Simulation summary

Formula & Symmetry & Method & Remark & SnN$_{2}$–SnP$_{2}$ mixing energy (Pa$\bar{3}$ endmembers as reference) [meV/atom] \\
\hline
Sn$_{4}$P$_{5}$N$_{3}$ & #146 & LAK & doubtful: it includes the strain energy of another functional's geometry & 87.52 \\